Computed values

bixbyite indium(III) oxide, Zr_In-Mg_In pair, charge +1, spin 1/2, on the In site with 6 O at a mean 2.18 Å and the In site with 6 O at a mean 2.19 Å, about C1 symmetry, nucleus: Mg with 6 O at 2.12 to 2.20 Å, part of the defect, 2.19 Å from the atom with the most spin by HSE06 → ²⁵Mg quadrupolar coupling constant CQ 6.19 MHz, ηQ 0.18, ∫(ρ↑ − ρ↓) dV over the atom's Voronoi cell -0.005 electrons, l = 0 projected spin population in the atom's PAW sphere -0.001 electrons, PAW-sphere p spin population of the atom -0.001 electrons
h-boron nitride [P63/mmc, no. 194], Vac_N-Mg_B pair, at the measured lattice, charge +1, spin 1/2, about Cs symmetry, nucleus: Mg with 3 N at 1.98 to 2.19 Å, part of the defect, 1.98 Å from the atom with the most spin by DD-PBE0 on HSE06 geometries → ²⁵Mg quadrupolar coupling constant CQ -8.30 MHz, ∫(ρ↑ − ρ↓) dV over the atom's Voronoi cell 0.001 electrons
antiferrodistortive STO, H_i-Mg_Ti pair, charge 0, spin 1/2, about C1 symmetry, nucleus: Mg with 6 O at 1.96 to 2.09 Å and 1 H at 2.00 Å, part of the defect, 2.05 Å from the atom with the most spin by HSE06 (remark: this charge is never the stable one; some of the distortion may be the host's own) → ²⁵Mg quadrupolar coupling constant CQ -1.80 MHz, ηQ 0.83, ∫(ρ↑ − ρ↓) dV over the atom's Voronoi cell -0.004 electrons, l = 0 projected spin population in the atom's PAW sphere -0.001 electrons, PAW-sphere p spin population of the atom -0.001 electrons, integrated d spin density inside the atomic PAW sphere -0.001 electrons
B1 magnesium oxide, N_O-B_Mg pair, charge +1, spin 1/2, about Cs symmetry, nucleus: Mg with 5 O at 1.99 to 2.18 Å, 1 N at 2.23 Å and 1 B at 2.46 Å, 2.23 Å from the atom with the most spin, mean of 2 alike by HSE06 (remark: this charge is never the stable one) → ²⁵Mg quadrupolar coupling constant CQ 1.96 MHz, ηQ 0.25, ∫(ρ↑ − ρ↓) dV over the atom's Voronoi cell 0.011 electrons, PAW-sphere p spin population of the atom 0.002 electrons, integrated d spin density inside the atomic PAW sphere 0.002 electrons